monoclinic C6Mo3NbTaZr (No. 6); MACE-MPA-0 (machine-learned potential) (remark: doubtful: the cell and its end members may not have kept one structure); energy of mixing from ZrTa2Mo3C6 and ZrNb2Mo3C6 in the P2/m structure: -0.962 meV/atom